DFT results

When Tc2Ti2Ba5O13 in Cmcm is calculated with r²SCAN, the shear modulus μ is 83 GPa and the elastic modulus (E) is 211 GPa.
When Gd2La6O11 in P-3m1 is calculated with r²SCAN, the shear modulus μ is 38 GPa and the elastic modulus (E) is 102 GPa.